Calculated properties

Within r²SCAN+rVV10, Fm-3m Al(111) on Fm-3m DyH2(111) is found to have a work of separation per unit area of 1.51 J m-2, a shortest interatomic distance across the interface of 2.08 angstrom and a contact potential V_c of 1.13 eV.
I4/m XeIF7(110) on Pbca HfO2(010), fit 2 was studied in r²SCAN+rVV10, where its work of separation per unit area equals 1.16 J m-2, its shortest interatomic distance across the interface equals 1.90 angstrom and its dipole-induced potential shift at the interface equals 0.375 eV.
the antifluorite K₂S(110)/cubic ScNiBi(110) interface, coincidence cell 2 was studied in r²SCAN+rVV10, where its work of separation per unit area equals 0.794 J m-2, its shortest interatomic distance across the interface equals 2.29 angstrom and its dipole-induced potential shift at the interface equals -2.52 eV.
Within r²SCAN+rVV10, the body-centered cubic Na(110)/cubic V₃Sn(100) interface, coincidence cell 4 is found to have a work of separation per unit area of 1.21 J m-2, a shortest interatomic distance across the interface of 3.09 angstrom and a contact potential V_c of -1.48 eV.
Pbcn W2C(101) on P63/mmc Ti(10-10) was studied in r²SCAN+rVV10, where its work of separation per unit area equals 5.69 J m-2, its shortest interatomic distance across the interface equals 1.98 angstrom and its contact potential V_c equals 0.315 eV.
Within r²SCAN+rVV10, the body-centered cubic K(100)/cubic Ge(110) interface (remark: this method failed a lab check: work of separation) is found to have a work of separation per unit area of 1.26 J m-2.
Within r²SCAN+rVV10, the tetragonal PrSF(001)/cubic SrTiO₃(110) interface, coincidence cell 3 is found to have a work of separation per unit area of 1.45 J m-2, a shortest interatomic distance across the interface of 2.27 angstrom and a dipole-induced potential shift at the interface of 0.703 eV.
the orthorhombic LiC(011)/cubic Mg₃NF₃(100) interface was studied in r²SCAN+rVV10, where its work of separation per unit area equals 0.838 J m-2, its shortest interatomic distance across the interface equals 1.89 angstrom and its dipole-induced potential shift at the interface equals 0.282 eV.
Im-3m V(100) on Cmcm HfSi2(010), fit 3 was studied in r²SCAN+rVV10, where its work of separation per unit area equals 4.64 J m-2, its shortest interatomic distance across the interface equals 2.40 angstrom and its contact potential V_c equals -1.28 eV.
F-43m BN(110) on P63/mmc MoTe2(0001) was studied in r²SCAN+rVV10, where its work of separation per unit area equals 0.329 J m-2, its shortest interatomic distance across the interface equals 3.46 angstrom and its dipole-induced potential shift at the interface equals -0.0610 eV.
the orthorhombic LaScO₃(001)/cubic InP(110) interface was studied in r²SCAN+rVV10, where its work of separation per unit area equals 1.32 J m-2, its shortest interatomic distance across the interface equals 2.15 angstrom and its dipole-induced potential shift at the interface equals -1.58 eV.
Pm-3m TmTl(110) on P4/nmm SmSF(001) was studied in r²SCAN+rVV10 (remark: this method failed a lab check: work of separation), where its work of separation per unit area equals 1.13 J m-2.
the rhombohedral RbNdSe₂(101̄4)/tetragonal BaTiO₃(100) interface was studied in r²SCAN+rVV10, where its work of separation per unit area equals 0.774 J m-2, its shortest interatomic distance across the interface equals 2.40 angstrom and its dipole-induced potential shift at the interface equals -0.258 eV.
the hexagonal Ru₇B₃(0001)/trigonal SrZn₂As₂(0001) interface was studied in r²SCAN+rVV10 (remark: this method failed a lab check: work of separation), where its work of separation per unit area equals 2.79 J m-2.
Within r²SCAN+rVV10, Pm-3m HoRh(111) on P63/mmc Ru(0001) is found to have a work of separation per unit area of 3.86 J m-2, a shortest interatomic distance across the interface of 2.67 angstrom and a contact potential V_c of -1.17 eV.
the hexagonal BaAg₅(112̄1)/orthorhombic TiSi(110) interface was studied in r²SCAN+rVV10, where its work of separation per unit area equals 1.76 J m-2, its shortest interatomic distance across the interface equals 2.50 angstrom and its contact potential V_c equals -0.816 eV.